Simulation summary

Crystal  Symmetry  Case  Theory  Result
Sc3PtAu2  P4/mmm  -  r2SCAN meta-GGA  mean density of states in a window of roughly ±0.2 eV centred on EF 0.599 states/eV per atom
Ba3ZrTi2O9  Pmm2  +2% biaxial strain in the (010) plane  r2SCAN meta-GGA  CBM effective mass 0.86 m_e